First-principles data

With r²SCAN+rVV10, we obtain for Mg(0001)/V2C(110) (ζ-Fe2N structure) a W_sep of 2.48 J/m^2, a work of adhesion (lesser of the work of separation and twice the metal surface energy) of 1.33 J/m^2, a wetting angle θ of 0 ° and an equilibrium interface separation deq of 1.65 Å.